| crystal | space group | case | functional | remark | Em in the (001) plane (w/o ZPE) [eV] | Em in the (001) plane (incl. r2SCAN ZPE) [eV] |
|---|---|---|---|---|---|---|
| MoSi2 (molybdenum disilicide) | I4/mmm | migration of the F interstitial | PBEsol on rescaled r2SCAN geometries | not checked against measurements | 0.37 | 0.35 |